DFT results

* Ac₂SnI₂ (R-3m, no. 166): r2SCAN+rVV10 ab-plane effective electron mass 0.28 mₑ, conduction-band effective mass along c 6.7 mₑ
* SrAl2SnS6 (C2/c): r2SCAN+rVV10 effective electron mass m*e (∥ [10−1]) 0.23 mₑ, electron effective mass at 23° from the normal to the ab plane 0.43 mₑ, me* along b 0.54 mₑ